Calculated properties

1. near-interfacial V_O defect with one F atom added, a-HfO2 on a-InGaZnO4, at a depth of 1.9 Å in amorphous HfO2 from interface 1: HISS (remark: one site in one model; shallow levels aren't counted) lowest-formation-energy charge state across the whole amorphous InGaZnO4 band gap 1 e
2. near-interface W_Ga plus F in an a-Al2O3/a-InGaZnO4 stack, at a depth of 6.7 Å in amorphous InGaZnO4 from interface 1: HSE06 (remark: one site in one model; shallow levels aren't counted; includes a wider rearrangement of the stack) lowest-formation-energy charge state across the whole amorphous InGaZnO4 band gap 2 e
3. Al on Ga's site with added F near the interface of amorphous SiO2 on amorphous InGaZnO4 (model 2), 4.1 Å into the amorphous InGaZnO4 from interface 1: TASK (remark: one site in one model; shallow levels aren't counted; includes a wider rearrangement of the stack) lowest-formation-energy charge state across the whole amorphous InGaZnO4 band gap -1 e